Task: estimate the transition-state theory with Eckart tunneling on CCSD(T)//ωB97X-D3(BJ) result for the silyl-transfer reaction Pt(CH₂CHCH₂)₂ + SiH₄ → Pt(CH₂CHCH₂)(SiH₃) + CH₃CHCH₂ in the gas phase (remark: not checked against measurements; part of the path wasn't followed, so the barrier may be higher; the pair may be trapped as a complex; its basis overbinds saddles with such heavy atoms, so the barrier is probably too low).
Answer: log10 of the rate constant in cm³ molecule⁻¹ s⁻¹ (100 °C, high-pressure limit) -18.1, log10 of the rate constant in cm³ molecule⁻¹ s⁻¹ (200 °C, high-pressure limit) -16.8, log10 of the rate constant in cm³ molecule⁻¹ s⁻¹ (300 °C, high-pressure limit) -15.9 and log10 of the rate constant in cm³ molecule⁻¹ s⁻¹ (400 °C, high-pressure limit) -15.3

Q: What does transition-state theory with Eckart tunneling on PBE0-D3(BJ)//ωB97X-D3(BJ) give for the gas-phase ligand exchange Ni(CH2CHCH2)Cp + Zn(C2H5)2 → Ni(C2H5)Cp + Zn(CH2CHCH2)(C2H5) (remark: not checked against measurements)?
A: The log10 of the rate constant in cm³ molecule⁻¹ s⁻¹ (100 °C, high-pressure limit) is -22.4, the log10 of the rate constant in cm³ molecule⁻¹ s⁻¹ (200 °C, high-pressure limit) is -19.5, the log10 of the rate constant in cm³ molecule⁻¹ s⁻¹ (300 °C, high-pressure limit) is -17.8 and the log10 of the rate constant in cm³ molecule⁻¹ s⁻¹ (400 °C, high-pressure limit) is -17.3.

Q: What does transition-state theory with Eckart tunneling on r2SCAN-D4//ωB97X-D3(BJ) give for the homogeneous gas reaction of Pt(CH₃)₂ with N₂O yielding PtO(CH₃)₂ and N₂ by transfer of an oxygen atom (remark: the same calculation in ωB97M-V missed its lab check on rates)?
A: The log10 of the rate constant in cm³ molecule⁻¹ s⁻¹ (100 °C, high-pressure limit) is -23.5, the log10 of the rate constant in cm³ molecule⁻¹ s⁻¹ (200 °C, high-pressure limit) is -21.2, the log10 of the rate constant in cm³ molecule⁻¹ s⁻¹ (300 °C, high-pressure limit) is -19.6 and the log10 of the rate constant in cm³ molecule⁻¹ s⁻¹ (400 °C, high-pressure limit) is -18.5.

Q: What does transition-state theory with Eckart tunneling on PBE0-D3(BJ)//ωB97X-D3(BJ) give for the gas-phase reaction Si(CH3)2(N(CH3)2)2 + Si(OCH3)(OSiH3)3 → Si(CH3)2(OCH3)(N(CH3)2) + Si(OSiH3)3(N(CH3)2) (second reactant: a molecular model of a methoxy group; surface modeled: silica) (remark: not checked against measurements; part of the path wasn't followed, so the barrier may be higher)?
A: The log10 of the rate constant in cm³ molecule⁻¹ s⁻¹ (100 °C, high-pressure limit) is -31.4, the log10 of the rate constant in cm³ molecule⁻¹ s⁻¹ (200 °C, high-pressure limit) is -28.9, the log10 of the rate constant in cm³ molecule⁻¹ s⁻¹ (300 °C, high-pressure limit) is -27.2 and the log10 of the rate constant in cm³ molecule⁻¹ s⁻¹ (400 °C, high-pressure limit) is -25.9.

Task: estimate the transition-state theory with Eckart tunneling on PBE0-D3(BJ)//ωB97X-D3(BJ) result for the gas-phase reaction HfI4 + HOSiH2OSiH2OH → Hf(OSiH2OSiH2OH)I3 + HI (second reactant: a molecular model of a pair of neighbouring silanols; surface modeled: silica) (remark: not checked against measurements; a proton relay through the neighboring OH wasn't searched, and can be far lower; another of the model's groups binds in the highest saddle, which may lie too low; overstated, as the saddle lies below the reactants).
Answer: log10 of the rate constant in cm³ molecule⁻¹ s⁻¹ (100 °C, high-pressure limit) -9.8, log10 of the rate constant in cm³ molecule⁻¹ s⁻¹ (200 °C, high-pressure limit) -10.7, log10 of the rate constant in cm³ molecule⁻¹ s⁻¹ (300 °C, high-pressure limit) -11.6 and log10 of the rate constant in cm³ molecule⁻¹ s⁻¹ (400 °C, high-pressure limit) -12.2

Q: What does transition-state theory with Eckart tunneling on r2SCAN-D4//ωB97X-D3(BJ) give for the gas-phase protolysis WCl5 + CH3CH(CH3)OH → W(CH3CH(CH3)O)Cl4 + HCl (remark: the same calculation in ωB97M-V missed its lab check on rates; overstated, as the saddle lies below the reactants; strong spin-orbit coupling is left out)?
A: The log10 of the rate constant in cm³ molecule⁻¹ s⁻¹ (100 °C, high-pressure limit) is -11.7, the log10 of the rate constant in cm³ molecule⁻¹ s⁻¹ (200 °C, high-pressure limit) is -12.4, the log10 of the rate constant in cm³ molecule⁻¹ s⁻¹ (300 °C, high-pressure limit) is -12.9 and the log10 of the rate constant in cm³ molecule⁻¹ s⁻¹ (400 °C, high-pressure limit) is -13.2.

Q: What does transition-state theory with Eckart tunneling on r2SCAN-D4//ωB97X-D3(BJ) give for the gas-phase ligand exchange PtCl2(CO)2 + SiH2Cl2 → PtHCl(CO)2 + SiHCl3 (remark: not checked against measurements)?
A: The log10 of the rate constant in cm³ molecule⁻¹ s⁻¹ (100 °C, high-pressure limit) is -29.2, the log10 of the rate constant in cm³ molecule⁻¹ s⁻¹ (200 °C, high-pressure limit) is -26.3, the log10 of the rate constant in cm³ molecule⁻¹ s⁻¹ (300 °C, high-pressure limit) is -24.3 and the log10 of the rate constant in cm³ molecule⁻¹ s⁻¹ (400 °C, high-pressure limit) is -22.9.

Q: What does transition-state theory with Eckart tunneling on ωB97M-V//ωB97X-D3(BJ) give for gas-phase abstraction from SiH₂I₂ by SiH₃ to form SiH₂I and SiH₃I?
A: The log10 of the rate constant in cm³ molecule⁻¹ s⁻¹ (100 °C, high-pressure limit) is -17.4, the log10 of the rate constant in cm³ molecule⁻¹ s⁻¹ (200 °C, high-pressure limit) is -16.6, the log10 of the rate constant in cm³ molecule⁻¹ s⁻¹ (300 °C, high-pressure limit) is -16.0 and the log10 of the rate constant in cm³ molecule⁻¹ s⁻¹ (400 °C, high-pressure limit) is -15.6.